Calculated properties

1. thermal ALD of Mo on Mo(110) using sequential pulses of Cp2MoH2, O2 and CH3OH, doses: 10 Pa for 2 s then 100 Pa for 10 s then 100 Pa for 10 s, with 5 s purges: a mean-field microkinetic model on RPBE//rev-vdW-DF2 (worse than guessing on published processes) (remark: this model missed its lab check; the precursor already loosens a ligand as it lands; the model has no sink for the precursor's carbon, so any that stays limits growth; saturation is unsure, as dense layers rebuild the surface; self-limited growth, with solid MoO2 favoured; not yet steady) net Mo deposition per ALD cycle at 100 °C 0.24 atoms/nm²
2. thermal atomic layer deposition of MoSi2 on the Si-terminated (10-11) surface of hexagonal MoSi2 using sequential MoI4, SiCl4 and H2 pulses, doses: 10 Pa for 2 s then 100 Pa for 10 s then 100 Pa for 10 s, with 5 s purges: a mean-field microkinetic model on rev-vdW-DF2 (worse than guessing on published processes) (remark: this model missed its lab check; growth from the precursor alone may be false; saturation is unsure, as dense layers rebuild the surface; no growth of MoSi2, with solid MoI2 favoured; that may be false, as this functional puts deposition too far uphill) net Mo deposition per ALD cycle at 100 °C 0.028 atoms/nm², net Si deposition per ALD cycle at 100 °C 0.00 atoms/nm²